First-principles data

Au4RbTe2 (space group P-3m1, trigonal) by r²SCAN+rVV10 => density 9.47 g/cm³, energy above competing phases 145 meV/atom, cohesive energy 3.21 eV/atom, states at Fermi level 0.52 per eV per atom
PbTlKBr4 (space group Imma, orthorhombic) by DFT (r2SCAN) => density 4.37 g/cm³, energy above competing phases 53 meV/atom, cohesive energy 2.85 eV/atom
LuUO4 (space group P4/mbm) by DFT (r2SCAN) => density 10.59 g/cm³, energy above competing phases 13 meV/atom, cohesive energy 7.28 eV/atom
Eu5Nb4O16(AsO4) (space group C2/c) by DFT (r2SCAN) => density 6.62 g/cm³, energy above competing phases 7 meV/atom, cohesive energy 6.19 eV/atom
ReFeBa2O6 (space group P-6m2, hexagonal) by DFT (r2SCAN) => density 7.41 g/cm³, cohesive energy 5.67 eV/atom, states at Fermi level 0.389 per eV per atom
A15 HgTi3 by DFT-PBE => density 8.16 g/cm³, energy above competing phases -56 meV/atom, cohesive energy 4.12 eV/atom, states at Fermi level 0.99 per eV per atom
ReHfSi (space group P-62m, hexagonal) by DFT (r2SCAN) => density 13.89 g/cm³, energy above competing phases -226 meV/atom, cohesive energy 7.03 eV/atom, states at Fermi level 0.22 per eV per atom
Cr3NF5 (space group P1, triclinic) by r²SCAN+U => density 4.04 g/cm³, energy above competing phases 186 meV/atom
CuCsSCl5 (space group C2/c, monoclinic) by r²SCAN+rVV10 => density 3.11 g/cm³, energy above competing phases 68 meV/atom, cohesive energy 2.80 eV/atom
Pt2Er Laves phase by DFT-PBE => density 16.49 g/cm³, energy above competing phases 35 meV/atom, states at Fermi level 0.60 per eV per atom
Fe9Co3O16 (space group P2, monoclinic) by r²SCAN+U => density 5.21 g/cm³, energy above competing phases 4 meV/atom
ZrSc2As2Se2 (space group C2/m, monoclinic) by r²SCAN+rVV10 => density 5.06 g/cm³, energy above competing phases 74 meV/atom, cohesive energy 5.28 eV/atom, states at Fermi level 0.08 per eV per atom
RhRu2Mn3Si3 (space group Amm2, orthorhombic) by DFT (r2SCAN) => density 7.51 g/cm³, energy above competing phases 7 meV/atom, cohesive energy 5.24 eV/atom, states at Fermi level 0.42 per eV per atom
NiBaS2 (space group Cmcm, orthorhombic) by DFT (r2SCAN) => density 4.60 g/cm³, cohesive energy 4.55 eV/atom, states at Fermi level 0.156 per eV per atom [measured: NiBaS2 (tetragonal, P4/nmm): density = 4.93 g/cm³ (single crystal, from cell volume, X-ray)]
Al2Si3O8(OH)2·H2O (space group P1, triclinic) by r²SCAN+D4 => density 2.65 g/cm³, energy above competing phases 45 meV/atom
Ir2RhNi9 (space group C2/m, monoclinic) by DFT (r2SCAN) => density 12.14 g/cm³, energy above competing phases 15 meV/atom, cohesive energy 5.12 eV/atom, states at Fermi level 1.13 per eV per atom
Ir2SbAsTe2 (space group P21) by DFT (r2SCAN) => density 10.94 g/cm³, energy above competing phases 30 meV/atom, cohesive energy 4.50 eV/atom
NiGdGe3 (space group Cmmm, orthorhombic) by DFT (r2SCAN) => density 7.97 g/cm³, energy above competing phases -6 meV/atom, cohesive energy 4.66 eV/atom, states at Fermi level 0.24 per eV per atom
BaBiSb (space group P21/m) by DFT (r2SCAN) => density 6.93 g/cm³, energy above competing phases 13 meV/atom, cohesive energy 3.13 eV/atom, states at Fermi level 0.15 per eV per atom
CoCuF3 (space group R-3c, rhombohedral) by r²SCAN+U => density 5.18 g/cm³, energy above competing phases 177 meV/atom
CePO4 (space group P21/m) by r²SCAN+U => density 4.99 g/cm³, energy above competing phases 84 meV/atom [measured: CePO4 (monazite, P21/c): density = 5.26 g/cm³]
BiAcTe (space group Pnma, orthorhombic) by DFT (r2SCAN) => density 8.66 g/cm³, energy above competing phases 39 meV/atom, cohesive energy 4.08 eV/atom
Gd2NiSnO6 (space group P21/c) by DFT (r2SCAN) => density 8.05 g/cm³, energy above competing phases 34 meV/atom, cohesive energy 5.97 eV/atom
cesium platinide (space group P6_3/mmc, hexagonal) by DFT (r2SCAN) => density 6.71 g/cm³, energy above competing phases 66 meV/atom, cohesive energy 2.43 eV/atom
PdNiK2F6 (space group Fm-3m, cubic) by DFT (r2SCAN) => density 4.22 g/cm³, energy above competing phases -8 meV/atom, cohesive energy 3.95 eV/atom
Fe2MnP6 (space group P2/m, monoclinic) by DFT-PBE => density 5.03 g/cm³, energy above competing phases 20 meV/atom, cohesive energy 4.37 eV/atom, states at Fermi level 0.31 per eV per atom
beta-chromium oxyhydroxide (space group Pmn2_1, orthorhombic) by r²SCAN+rVV10 => density 4.58 g/cm³, energy above competing phases -27 meV/atom, cohesive energy 4.93 eV/atom [measured: CrO(OH) (bracewellite, Pnma): density = 4.47 g/cm³ (single crystal)]
Mn2NaO4 (space group Pmma, orthorhombic) by r²SCAN+U => density 3.98 g/cm³
HgSb2Se4 (space group C2/m, monoclinic) by r²SCAN+rVV10 => density 6.47 g/cm³, energy above competing phases 1 meV/atom, cohesive energy 2.73 eV/atom
LiSi2BO6 (space group P1, triclinic) by DFT-PBEsol => density 2.65 g/cm³
ArNi2O4 (space group R-3m, rhombohedral) by r²SCAN+rVV10 => density 3.63 g/cm³, cohesive energy 3.81 eV/atom
Co11Hf2 (space group P-1, triclinic) by DFT (r2SCAN) => density 10.17 g/cm³, energy above competing phases 161 meV/atom, cohesive energy 4.97 eV/atom, states at Fermi level 0.68 per eV per atom